Crystal & System & Functional & Remark & Result \\
\hline
the aqueous cleavage of the Si-H bond of SiF3-H by water & 3 further explicit waters, in pure water, associative path & ωB97M-V/C-PCM//B3LYP-D4 & this method missed its lab check & Gibbs energy barrier at 25 °C (largest rise from the reactants or any minimum reached first) 70.5 kJ/mol; log10 of the Eyring rate per bond in s⁻¹ (25 °C, in pure water) 0.4 \\
the aqueous cleavage of the Ge-Si bond of GeH2(SiH3)-SiH3 (a cluster model of SiGe) by HF2⁻ & 3 further explicit waters, etchant at 1 mol/L, direct path with no adduct & LC-ωPBE-D3(BJ)/SMD//B3LYP-D4 & this method missed its lab check; ωB97M-V's barriers for Ge and SiGe are far above those from measured etch rates & Gibbs energy barrier at 25 °C (largest rise from the reactants or any minimum reached first) 172.8 kJ/mol; log10 of the Eyring rate per bond in s⁻¹ (25 °C, 1 mol/L of etchant) -17.5 \\
the aqueous cleavage of the Ge-Ge bond of GeH(OH)2-GeH3 (a cluster model of germanium) by HF2⁻ & 3 further explicit waters, etchant at 1 mol/L, associative path & LC-ωPBE-D3(BJ)/SMD//B3LYP-D4 & this method missed its lab check; ωB97M-V's barriers for Ge and SiGe are far above those from measured etch rates & Gibbs energy barrier at 25 °C (largest rise from the reactants or any minimum reached first) 142.3 kJ/mol; log10 of the Eyring rate per bond in s⁻¹ (25 °C, 1 mol/L of etchant) -12.1 \\
H$_3$PO$_4$-assisted SiF$_3$-N(SiH$_3$)$_2$ + H2O reaction (aqueous Si–N cleavage, silicon nitride cluster model) & 3 further explicit waters, etchant at 1 mol/L, an alternative to the lowest path found, associative path & PBE0-D3(BJ)/SMD//B3LYP-D4 & this method missed its lab check; ωB97M-V's Si-N barriers are far below those from measured etch rates & Gibbs energy barrier at 25 °C (largest rise from the reactants or any minimum reached first) 45.9 kJ/mol \\